Calculated properties

| crystal | case | theory | remark | peak total electron-impact ionisation cross-section [Å²] |
|---|---|---|---|---|
| gaseous AlBr3(C2H4) | name: tribromo(ethylene)aluminium | binary-encounter-Bethe (BEB) theory on Hartree-Fock orbitals with an ωB97M-V threshold | this method missed its lab check | 19.0 |